Calculated properties

[GAM] Ni3InAl2 (P4/mmm), (110) face, 8.3 Å film: N(E) within ~0.2 eV of EF = 0.487 states/eV per atom
[SevenNet-l3i5 (machine-learned potential)] Ba3Cu6SiGe2 (C2/m): E_f = -0.29 eV per atom
[r2SCAN+SOC] MgV2Ir3 (P4/mmm): theoretical bandgap energy = 0.00 eV
[PBEsol] Ta2WMo2Si3 (C2/c), point defect Mo_Si (q = 0) (next to 4 Mo, 2 Si and 4 Ta), 32-atom cell, from the pure elements: formation enthalpy = 3.11 eV